a-In–Ga–Zn–O with cation ratio In:Ga:Zn = 1:3:6, O atom (bonded to 1 In and 3 Zn at 1.94 to 2.09 Å), defect-free, quenched sample 3 by r2SCAN with semicore states (remark: such values missed their lab check; a learned potential made the glass) -> oxygen-17 quadrupolar coupling C_Q 2.20 MHz
1,2,4-triazole adsorbed on hydroxylated monoclinic HfO2(-111), with 2.3 terminal OH and 2.3 bridging OH per nm², coverage 0.76 per nm², intact by r2SCAN+rVV10 -> shortest N-Hf bond length between adsorbate and surface 2.34 Å, shortest hydrogen bond donated by the adsorbate's N-H group, H···O distance 1.83 Å, maximum change in N–H bond length upon adsorption 0.026 Å, maximum change in C–N bond length upon adsorption -0.016 Å, maximum change in C–H bond length upon adsorption 0.000 Å
a-SiO$_2$ with F coverage of 4.1 nm⁻², surface Si atom (bonded to 4 O, and to N of the adsorbate; 3.0 Å below the adsorbate-free surface's top heavy atom) beside intact adsorbed imidazole, coverage 0.69 per nm² by r2SCAN+rVV10 (remark: one small patch, and a learned potential made the glass; the surface is metastable, as it has a lower form) -> shortest Si–O bond length 1.67 Å, largest bond length d(Si–O) 1.71 Å, r(Si_surf–N_ads) 1.89 Å
diamond cubic Si in Fd-3m, As on Si's site, charge +1, atom: Si with 3 Si at 2.36 Å and 1 As at 2.42 Å, 2.4 Å from the defect by PBEsol ΔSCF on r2SCAN geometries (remark: such values missed their lab check; one k-point can split like atoms by about 0.3 eV; the frozen core may make Si's shifts 10 to 20% too large) -> Si 2p core-level shift relative to the perfect crystal 0.73 eV
Cu in Fm-3m, Ti-C pair (Ti on Cu's site and interstitial C), 108-site supercell, 1.93 Å apart, sharing 4 host neighbours, C beside 5 Cu by RPBE on rescaled r2SCAN geometries (remark: not checked against measurements) -> binding energy (positive for attraction) 0.866 eV
reaction OH* → H* + O* on Si-terminated tetragonal MoSi2(112) precovered with 12.1 O per nm², 1.24 nm² cell by harmonic transition-state theory on r2SCAN+rVV10//rev-vdW-DF2 (remark: the same calculation in rev-vdW-DF2 missed its lab check on clean surfaces' barriers; the surface itself rearranges; the layer rearranges into a higher form than its reference, and a lower one may exist; the layer has a lower arrangement that the search missed; the barrier may be too high, as the path starts above the reactants' lowest state; may include a further rebuilding of the surface) -> lg(k$_{fwd}$/s⁻¹) at 200 °C -6.9, lg(k$_{fwd}$/s⁻¹) at 300 °C -3.5, lg(k$_{fwd}$/s⁻¹) at 400 °C -1.1, lg(k$_{rev}$/s⁻¹) at 300 °C, site-normalised, unit coverages 0.0
clean Ru(0001) surface, band of the in-plane vibration of H bonded to three Ru (the lower in wavenumber of 2 such; one mode per cell) at the reacting site after the step aniline → NHPh* + H* (aniline dissociates at a bond to H), 1.0 nm² cell by r2SCAN+rVV10 (remark: such values missed their lab check in r2SCAN+rVV10; the product may have lower forms) -> harmonic frequency 767 1/cm, harmonic freq. (deuterated, H → D) 543 1/cm
aniline adsorbed on fluorinated monoclinic ZrO2(-111), with 18.0 F per nm², coverage 0.75 per nm², intact by r2SCAN+rVV10 (remark: the surface is metastable, as it has a lower form; a bond of the surface opens) -> total Bader charge summed over the adsorbate atoms, net of nuclear charge 0.17 e, adsorption-induced vacuum level shift -0.67 eV
the gas-phase dissociation CoF2(OH)⁻ → CoF2⁻ + OH by ωB97M-V//ωB97X-D3(BJ) (remark: not checked against measurements) -> E$_{diss}$ at 0 K 3.44 eV
TiCl$_4$ on OH/H-terminated GaAs(110), one OH per top Ga and one H per top As, coverage 0.74 per nm², reacted: split into TiOCl3 (with O from the surface, unbound) and Cl (on Ga), 1 Ti-Cl bond opened by rev-vdW-DF2//r2SCAN+rVV10 (remark: not checked against measurements; the surface is metastable, as it has a lower form; other products may be lower) -> reaction energy for chemisorption from the gas, with reaction at the surface (negative = exothermic) -1.69 eV
sapphire (Al$_2$O$_3$), Rh$_{i}$ center, net spin 0 μB at charge -1 and 1 μB at charge -2 by HISS (remark: the same atoms are lower as another defect; such values missed their lab check) -> vertical photoionisation energy for electron release from charge state -2 2.81 eV, E$_{em}$^vert (h⁺ capture, initial q = -2) 6.64 eV
low-density amorphous structure of InGaZnO$_4$ at 4.75 grams per cubic centimetre, Zn atom (neighbours O at 1.89, 1.94 and 2.16 Å; H at 1.82 Å; nearest metal Zn at 2.83 Å; 1.82 Å from the defect) at an O vacancy holding two H (charge 0; as two H on metals; the missing O was bonded to 1 In and 3 Zn; nearest metals Zn at 1.9 Å, In at 2.0 Å, Zn at 2.1 Å, Zn at 2.9 Å and Zn at 3.1 Å) by LAK ΔSCF on r2SCAN geometries (remark: not checked against measurements; a learned potential made the glass) -> Zn 2p chemical shift in binding energy, referenced to the average of all Zn sites in the defect-free film 0.44 eV
the gas-phase reaction CH3CH2OH + cyclo[OSiH2OSiH2OSiH2] → CH3CH2OSiH2OSiH2OSiH2OH, second reactant: a molecular model of a siloxane ring of three Si; surface modeled: silica by ωB97M-V//ωB97X-D3(BJ) (remark: not checked against measurements) -> ΔH‡(298 K) relative to separated reactants on the singlet surface 80.7 kJ mol⁻¹
the gas-phase reaction MgCp(CF3) → MgCp + CF3 by a collision-limit estimate on CCSD(T)//PBE0-D3(BJ) (remark: not checked against measurements) -> upper bound on log10(k∞/s⁻¹) at 200 °C -14.5, upper bound on log10(k∞/s⁻¹) at 300 °C -8.9, upper bound on log10(k∞/s⁻¹) at 400 °C -4.9
Ti on the Si sublattice at the (113) twin in C54 TiSi$_2$, 1.4 solute atoms per nm², with a the shortest axis and c the longest by r²SCAN (remark: not checked against measurements) -> segregation energy relative to the equivalent site in bulk TiSi$_2$ (negative if bound), most stable site -1.84 eV
ion-pair production in the gas phase (e + IF$_6$ → IF$_5$⁺ + F⁻ + e) by PBE0-D3(BJ)//ωB97X-D3(BJ) (remark: not checked against measurements) -> 0 K thermochemical limit for the reaction 10.42 eV
gas-phase addition of BH$_3$ to VOCl$_3$ to form VH(BH$_2$O)Cl$_3$ by r2SCAN-D4//ωB97X-D3(BJ) (remark: not checked against measurements) -> ΔH$_{rxn}$ at 298 K -23.3 kJ mol⁻¹
gas-phase dissociation IrCp(CNMe)⁺ → IrCp + CNMe⁺, CNMe: methyl isocyanide by ωB97M-V//ωB97X-D3(BJ) (remark: not checked against measurements) -> E$_{diss}$ at 0 K 8.26 eV
polar Pca2₁ phase of Hf$_{0.75}$Zr$_{0.25}$O$_2$ with 3.12 cat.% Ba and compensating vacancies on 1.56% of O sites, stress-free, one quasi-random Hf23Zr8BaO63 cell by LDA (remark: not checked against measurements) -> Hill-averaged bulk modulus 216 GPa, shear modulus (Voigt–Reuss–Hill average) 109 GPa
the reaction Al(CH3CH(CH2)CH3)(Cp)* → Al(Cp)* + CH3CH(CH2)CH3* on Al/Ir-terminated IrAl(110) by rev-vdW-DF2 (remark: this method missed its lab check; no saddle, as the path falls straight to the products) -> top of the proposed energy profile, referenced to the adsorbed reactant 1.26 eV
the gas-phase reaction IrBr → Ir + Br by a collision-limit estimate on r2SCAN-D4//PBE0-D3(BJ) (remark: not checked against measurements; spin-orbit coupling is treated only roughly) -> upper bound on log10(k∞/s⁻¹) at 200 °C -19.3, upper bound on log10(k∞/s⁻¹) at 300 °C -13.3, upper bound on log10(k∞/s⁻¹) at 400 °C -9.1
unimolecular decomposition of the isolated Ir(PF$_3$)$_4$ cation to Ir(PF$_3$)$_3$ + PF$_3$⁺ by ωB97M-V//ωB97X-D3(BJ) (remark: not checked against measurements) -> E$_{diss}$ at 0 K 6.18 eV
initially clean AlN(10$\bar{1}$0) after adsorption of 13.0 F atoms per nm², removal of one surface atom as AlF3(g), 0.93 nm² cell by HSE06//r2SCAN+rVV10 (remark: not checked against measurements; a rebuilt layer, which a real surface needn't reach; an upper bound; not fully relaxed) -> energy of removal at the most favourable site found, using surface ligands where any are needed 2.59 eV
near-interface V_N in a SiO$_2$/Si$_3$N$_4$ stack, 3.6 Å into the amorphous Si3N4 from interface 2, at a site bonded to 3 Si by HSE06 (remark: one site in one model; not converged with the cell's size; this method missed its lab check) -> thermodynamic charge-state transition energy (+1/0) measured from the valence band top of amorphous Si$_3$N$_4$ 1.62 eV, E$_{CBM}$(a-Si$_3$N$_4$) − ε(+1/0) 2.83 eV, thermodynamic charge-state transition energy (+1/0) measured from the valence band top of amorphous SiO$_2$ 3.95 eV, E$_{CBM}$(a-SiO$_2$) − ε(+1/0) 3.52 eV